DFT results

crystal	space group	functional	result
Ga₂Au₃Mg₂	#12	r2SCAN	mean Bader charge (Mg) 1.59 e; mean Bader charge (Au) -1.31 e; mean Bader charge (Ga) 0.37 e
K₂FrH₃	#164	r2SCAN+rVV10	mean Bader charge (Fr) 0.74 e; mean Bader charge (K) 0.79 e; mean Bader charge (H) -0.77 e
AuPd₄	#71	r2SCAN	mean Bader charge (Pd) 0.03 e; mean Bader charge (Au) -0.12 e
FrPu2Cl6	C2/m	r2SCAN+U	mean Bader charge (Fr) 0.92 e; mean Bader charge (Pu) 1.84 e; mean Bader charge (Cl) -0.77 e
W₂O₁₃P₃	#2	r2SCAN+U	mean Bader charge (W) 3.07 e; mean Bader charge (P) 3.91 e; mean Bader charge (O) -1.38 e
ordered Cs₀.₈K₀.₂At	#139	r2SCAN+rVV10	mean Bader charge (Cs) 0.79 e; mean Bader charge (K) 0.85 e; mean Bader charge (At) -0.80 e
C₁₂H₂₀AuF₆N₄Sb	#2	r2SCAN+rVV10	mean Bader charge (N) -0.82 e; mean Bader charge (H) 0.07 e; mean Bader charge (Au) 0.44 e; mean Bader charge (Sb) 3.39 e; mean Bader charge (C) 0.20 e; mean Bader charge (F) -0.73 e
AlPd₅Mg₄	#123	r2SCAN	mean Bader charge (Mg) 1.58 e; mean Bader charge (Pd) -1.64 e; mean Bader charge (Al) 1.87 e
MgCa₂Sr	#99	r2SCAN	mean Bader charge (Sr) 1.03 e; mean Bader charge (Ca) 0.38 e; mean Bader charge (Mg) -1.79 e
Sc₄SiTeSe₂	#10	r2SCAN	mean Bader charge (Sc) 1.59 e; mean Bader charge (Si) -2.02 e; mean Bader charge (Te) -1.36 e; mean Bader charge (Se) -1.49 e
CsWCl6	C2/c	r2SCAN+U+rVV10	mean Bader charge (Cs) 0.89 e; mean Bader charge (W) 2.39 e; mean Bader charge (Cl) -0.55 e
Sc5Sn2Sb	I4/mcm	r2SCAN	mean Bader charge (Sc) 1.26 e; mean Bader charge (Sn) -1.94 e; mean Bader charge (Sb) -2.12 e
C15H14N2OS2	P-1	r2SCAN+rVV10	mean Bader charge (C) 0.13 e; mean Bader charge (H) 0.13 e; mean Bader charge (O) -1.21 e; mean Bader charge (N) -1.33 e; mean Bader charge (S) 0.04 e
SnSrBaSe₄	#40	r2SCAN+rVV10	mean Bader charge (Ba) 1.46 e; mean Bader charge (Sr) 1.55 e; mean Bader charge (Sn) 1.25 e; mean Bader charge (Se) -1.06 e
Tb₃SbO₇	#63	r2SCAN	mean Bader charge (Tb) 2.22 e; mean Bader charge (Sb) 3.08 e; mean Bader charge (O) -1.39 e
PbTl₄Se₃	#130	r2SCAN+rVV10	mean Bader charge (Tl) 0.45 e; mean Bader charge (Pb) 0.88 e; mean Bader charge (Se) -0.90 e
Mn₂LaCa₂O₇	#63	r2SCAN+U	mean Bader charge (Ca) 1.59 e; mean Bader charge (La) 2.15 e; mean Bader charge (Mn) 1.90 e; mean Bader charge (O) -1.30 e
MoCs₂S₄	#62	r2SCAN+rVV10	mean Bader charge (Cs) 0.83 e; mean Bader charge (Mo) 1.62 e; mean Bader charge (S) -0.82 e
SrCaCu2O4	I4/mmm	r2SCAN+U	mean Bader charge (Sr) 1.57 e; mean Bader charge (Ca) 1.59 e; mean Bader charge (Cu) 1.01 e; mean Bader charge (O) -1.30 e
La2MgCBi	P4/mmm	r2SCAN+rVV10	mean Bader charge (La) 1.42 e; mean Bader charge (Mg) 1.43 e; mean Bader charge (C) -2.43 e; mean Bader charge (Bi) -1.84 e
BaB₂F₈	#166	r2SCAN	mean Bader charge (Ba) 1.81 e; mean Bader charge (B) 2.52 e; mean Bader charge (F) -0.86 e
CsKCd2Cl6	Cmcm	r2SCAN+rVV10	mean Bader charge (Cs) 0.85 e; mean Bader charge (K) 0.87 e; mean Bader charge (Cd) 1.21 e; mean Bader charge (Cl) -0.69 e
In₂YCa	#123	r2SCAN	mean Bader charge (Ca) 1.30 e; mean Bader charge (Y) 1.43 e; mean Bader charge (In) -1.37 e
As₂TeSeI₂	#6	r2SCAN+rVV10	mean Bader charge (As) 0.49 e; mean Bader charge (Te) -0.02 e; mean Bader charge (Se) -0.38 e; mean Bader charge (I) -0.29 e
ScP	#194	r2SCAN	mean Bader charge (Sc) 1.71 e; mean Bader charge (P) -1.71 e
SnIBr	#156	r2SCAN+rVV10	mean Bader charge (Sn) 1.07 e; mean Bader charge (I) -0.47 e; mean Bader charge (Br) -0.60 e
Sn₃Sb₄	#166	r2SCAN+rVV10	mean Bader charge (Sn) 0.33 e; mean Bader charge (Sb) -0.25 e
Ag₂MgCaSb₂	#6	r2SCAN	mean Bader charge (Ca) 1.41 e; mean Bader charge (Mg) 1.61 e; mean Bader charge (Ag) -0.67 e; mean Bader charge (Sb) -0.84 e
Cu₂Pd₃Fe	#123	r2SCAN	mean Bader charge (Fe) 0.78 e; mean Bader charge (Pd) -0.40 e; mean Bader charge (Cu) 0.21 e
β-V₂N	#162	r2SCAN	mean Bader charge (V) 0.89 e; mean Bader charge (N) -1.78 e
Pt₄Y	#74	r2SCAN	mean Bader charge (Y) 1.84 e; mean Bader charge (Pt) -0.46 e
YPtZn	P-62m	r2SCAN	mean Bader charge (Y) 1.75 e; mean Bader charge (Pt) -1.79 e; mean Bader charge (Zn) 0.04 e